Computed values

* Co2PtNiSi2 [P-4m2]: rSCAN density of states within about 0.2 eV of the Fermi level 0.537 states/eV per atom
* Cu5Sn4 [I4/mmm]: LDA density of states within about 0.2 eV of the Fermi level 0.375 states/eV per atom
* ordered MnS0.5Se0.5 [I41/amd], lattice fixed to that of Mg2SSe: PBEsol density of states within about 0.2 eV of the Fermi level 0.487 states/eV per atom, spin polarisation near the Fermi level -1.16 %, largest spin moment on one atom 4.212 μB
* Pb2CuWO6 [Fm-3m]: r²SCAN density of states within about 0.2 eV of the Fermi level 0.209 states/eV per atom, spin polarisation near the Fermi level -100 %, largest spin moment on one atom 0.683 μB
* Zr2RuPt3Si4 [P-4m2]: MS-PBEl density of states within about 0.2 eV of the Fermi level 0.337 states/eV per atom
* Sr2PtCoSi2 [P-4m2], under biaxial strain of +0.8% in the (001) plane: r²SCAN density of states within about 0.2 eV of the Fermi level 0.526 states/eV per atom, energy relative to the unstrained cell 1.216 meV/atom, mean in-plane stress, positive in tension 0.751 GPa
* GaAlAsBi [Pmn21]: LDA density of states within about 0.2 eV of the Fermi level 0.035 states/eV per atom
* Co4PtSi5 [P4/m]: HISS density of states within about 0.2 eV of the Fermi level 0.225 states/eV per atom, spin polarisation near the Fermi level -30.63 %, largest spin moment on one atom 0.923 μB
* Ru6Ge2Si [P-62m]: PBEsol density of states within about 0.2 eV of the Fermi level 1.245 states/eV per atom
* Sr2VGeO6 [Fm-3m], [001], [110] shear strain component = +0.75%: BLYP density of states within about 0.2 eV of the Fermi level 0.405 states/eV per atom, spin polarisation near the Fermi level 100 %, largest spin moment on one atom 0.971 μB
* CrC2 [P6/mmm], lattice fixed to that of CrB2: r²SCAN density of states within about 0.2 eV of the Fermi level 0.368 states/eV per atom, mean Fermi velocity 5.559 10⁵ m/s, spin polarisation near the Fermi level 9.04 %, largest spin moment on one atom 2.759 μB
* FePt2Ga [I4/mmm]: r²SCAN density of states within about 0.2 eV of the Fermi level 0.344 states/eV per atom, mean Fermi velocity 6.252 10⁵ m/s, spin polarisation near the Fermi level -39.18 %, largest spin moment on one atom 3.120 μB
* Pt2In [P63/mmc], +1% biaxial strain in the (0001) plane: TPSS density of states within about 0.2 eV of the Fermi level 0.331 states/eV per atom
* Ta3Co5 [Cmmm], at a pressure of 8 GPa: PBEsol density of states within about 0.2 eV of the Fermi level 0.891 states/eV per atom
* SbTeSe3 [P21/m], at a pressure of 4.5 GPa: PBEsol density of states within about 0.2 eV of the Fermi level 0.218 states/eV per atom
* TiAgCo2 [P4/mmm]: r2SCAN+SOC (remark: doubtful) density of states within about 0.2 eV of the Fermi level 0.385 states/eV per atom, largest spin moment on one atom 1.103 μB, largest orbital moment on one atom, in size 0.045 μB